Computed values

crystal & symmetry & case & method & remark & result \\
\hline
Mg2NiO3 & P4/mmm & - & HSE & - & calculated energy gap 4.99 eV \\
zincospiroffite (Zn$_2$Te$_3$O$_8$) & - & - & r²SCAN & - & net spin moment 0.00 μ_B/atom \\
Ni$_4$GaGe & #31 & - & r²SCAN & - & net spin moment 0.00 μ_B/atom \\
Ti2CuZnGe2 & Pmn21 & - & r²SCAN & - & D$_{calc}$ 6.90 g/cc; energy relative to competing phases 72 meV per atom; crystal binding energy relative to isolated atoms 4.16 eV atom⁻¹; N(E$_F$) 0.50 per eV per atom \\
KPt4Si4 & I422 & (100) surface & r²SCAN & - & surface formation energy 0.59 J m⁻² \\
NiGe$_2$ & #64 & (111) facet, NM calculation & r²SCAN & - & vacuum work function 4.77 eV \\
ordered Ba$_{0.5}$Ca$_{0.5}$YF$_5$ & #9 & - & r²SCAN+rVV10 & - & volume per atom 13.6 Å3/atom \\
La6Pd16In7 & Fm-3m & - & r²SCAN & the magnetic order is undecided & net spin moment 0.04 μ_B/atom \\
Hf6RuSb2 & P-62m & - & r²SCAN & - & ΔH$_f$ -0.55 eV atom⁻¹ \\
Cs2AgBiBr6 & Fm-3m & - & r²SCAN+rVV10 & - & net spin moment 0.00 μ_B/atom \\
Zr10Ni4Pt6In6Sb3Te & P1 & - & r²SCAN & - & bulk modulus B 132 GPa \\
Ga$_2$S$_3$ & #4 & - & r²SCAN+rVV10, without spin-orbit coupling, at 300 K & - & electron density-of-states effective mass 0.38 m0; m*$_{DOS}$,h 4.18 m0 \\
Rb3Nd3SeS5 & P63 & start: r²SCAN & G0W0 from r²SCAN & 4f levels left out & lowest direct QP gap from one-shot GW starting from r2SCAN 4.34 eV; offset of the smallest direct gap above the band gap in G0W0 starting from r2SCAN 0.32 eV \\
ScMnSi & P-62m & - & r²SCAN & - & maximum magnetic moment on an individual atom 3.39 Bohr magnetons; J$_s$ 0.00 T; Fermi-level spin polarization magnitude 0.00 %; lowest energy among non-FM spin configurations, referenced to FM -71 meV per magnetic atom \\
Cd$_2$(OH)$_2$ClF & #26 & - & r²SCAN+rVV10, without spin-orbit coupling, over all directions & - & electron effective mass 0.38 m0 \\
ordered Hg$_{0.25}$Cd$_{0.25}$Zn$_{0.5}$Te & #82 & - & evGW0 from r²SCAN & - & minimum direct band gap (evGW0) 1.66 eV \\